Q: What does PBEsol give for CePt2P2 (I4/mmm)?
A: The mean density of states in a window of roughly ±0.2 eV centred on E_F is 1.207 states/eV per atom.

Q: What does vdW-DF3-opt2 give for Zn₄MgS₄Se (Imm2)?
A: The ΔH_f is -1.0 eV per atom.

Task: estimate the HSE06@PBE result for GaCsBr₆ (P1).
Answer: theoretical direct gap E_g,dir 3.498 eV

Task: estimate the r²SCAN result for Ni3Al5 (Cmmm).
Answer: theoretical band gap 0.0 eV

Q: What does r²SCAN give for In2GaAlN4 (Amm2) (+1% uniaxial strain along [100])?
A: The onset of the high-absorption region (α ≥ 10/μm) is 2.801 eV, the reflectance (589 nm) is 19.47 %, the real part of the complex refractive index at 589 nm is 2.539, the Im(ñ) at 589 nm is 0.295, the real part of the complex refractive index at 193 nm is 2.379 and the Im(ñ) at 193 nm is 1.217.

Q: What does PBEsol give for Pt₇Mn₃ (C2/m) (↑↓↑↓ spin stacking of (010) planes)?
A: The mean density of states in a window of roughly ±0.4 eV centred on E_F is 0.806 states/eV per atom, the largest atomic spin magnetic moment is 3.645 μ_B and the energy relative to the FM-initialized state is -95.60 meV per Mn atom.

Task: estimate the r²SCAN result for Ga₂ZnS₂TeSe (P1) (+1.6% uniaxial deformation along [001], cell otherwise fixed).
Answer: median photon energy hν for optical transitions 5.500 eV, E_strain 1.757 meV/atom and σ_uniaxial (tensile > 0) 1.593 GPa

Q: What does PBEsol give for Sr₃Ga₃Ge₂TaO₁₄ (P321) (under biaxial strain of +3% in the (0001) plane) (remark: doubtful)?
A: The hole effective mass m_h* harmonically averaged over directions is 2.909 m_e.

Q: What does rev-vdW-DF2 give for magnesium telluride (P3̄m1)?
A: The incompressibility is 21 GPa.

Task: estimate the HSE06 result for In₂ScBN₄ (R3m).
Answer: theoretical direct gap E_g,dir 1.549 eV and hole effective mass m_h* harmonically averaged over directions 0.536 m_e

Task: estimate the HSEsol+SOC result for Ni₂CoWMoSi₄ (P1).
Answer: theoretical band gap 0.0 eV

Q: What does PBEsol give for AuZnSb (P6₃mc)?
A: The volume per atom is 21 A^3/atom.